{"compound": "Sc3Sb3SeS2Te6", "system": "sheet", "method": "hybrid DFT (HSE06)", "remark": "doubtful", "valence band maximum below the vacuum level [eV]": 4.32}
{"compound": "Pb3SeTe2", "space_group": "P-3m1", "system": "(11-20) surface, 9.1 Å film", "method": "DFT-PBE", "valence band maximum below the vacuum level [eV]": 4.80}
{"compound": "BN", "space_group": "F-43m", "system": "(110) surface, 6.4 Å film", "method": "PBE0@PBE", "valence band maximum below the vacuum level [eV]": 7.88}
{"compound": "In2SeS", "space_group": "R3m", "system": "sheet, 2 layers", "method": "BLYP+D3", "remark": "doubtful", "valence band maximum below the vacuum level [eV]": 5.60}
{"compound": "sodium cadmium antimonide (NaCdSb)", "space_group": "Pnma", "system": "(010) slab, 7.1 Å thin film", "method": "DFT (LDA)", "valence band maximum below the vacuum level [eV]": 4.37}
{"compound": "Cd4ZnS2Se3(100) slab", "space_group": "Imm2", "system": "6.2 Å thin film", "method": "DFT-PBEsol", "valence band maximum below the vacuum level [eV]": 5.75}
{"compound": "CsGaS2-mC16", "space_group": "C2/c", "system": "(001) surface, 11.1 Å film", "method": "DFT-PBE", "valence band maximum below the vacuum level [eV]": 5.24}
{"compound": "BiSb", "space_group": "R3m", "system": "(11-20) surface, 6.7 Å film", "method": "PBE0@PBE", "valence band maximum below the vacuum level [eV]": 5.01}
{"compound": "hafnium silicate(010) slab", "space_group": "Cmmm", "system": "13.1 Å thin film", "method": "HSE06@PBE", "valence band maximum below the vacuum level [eV]": 8.48}
{"compound": "PbPTe3", "space_group": "R-3", "system": "two-dimensional crystal, 2-layer slab", "method": "rSCAN", "valence band maximum below the vacuum level [eV]": 5.34}
{"compound": "Ge3H", "system": "two-dimensional crystal, Cl substituted for the outermost H atoms", "method": "MS2", "valence band maximum below the vacuum level [eV]": 6.15}
{"compound": "PbSnSSe", "space_group": "R3m", "system": "(11-20) surface, 8.4 Å film", "method": "TPSS", "valence band maximum below the vacuum level [eV]": 4.43}
{"compound": "WMoSeTe3", "space_group": "P2_1/m", "system": "two-dimensional crystal, layer number N = 1", "method": "optB88-vdW", "remark": "doubtful", "valence band maximum below the vacuum level [eV]": 4.91}
{"compound": "ilmenite sodium antimonate(10-11) slab", "space_group": "R-3", "system": "9.0 Å thin film", "method": "DFT (r2SCAN)", "valence band maximum below the vacuum level [eV]": 6.60}
{"compound": "SnCdSSe", "space_group": "R3m", "system": "two-dimensional crystal, 2-layer slab", "method": "DFT (LDA)", "remark": "doubtful", "valence band maximum below the vacuum level [eV]": 5.34}
{"compound": "MnZnOTe(11-20) slab", "space_group": "P3m1", "system": "7.8 Å thin film", "method": "LDA+U", "valence band maximum below the vacuum level [eV]": 5.34}